DFT results

| crystal | space group | case | theory | net p spin on the atom (in its PAW sphere) [electrons] |
|---|---|---|---|---|
| α-aluminum(III) oxide | R$\bar{3}$c | Y$_\text{Al}$–Mg$_\text{Al}$, charge +1, spin 1, about C1 symmetry, nucleus: O with 3 Al at 1.89 to 1.95 Å, 1 O at 2.16 Å and 1 Mg at 2.41 Å, 2.76 Å from the atom with the most spin | HSE06 | 0.517 |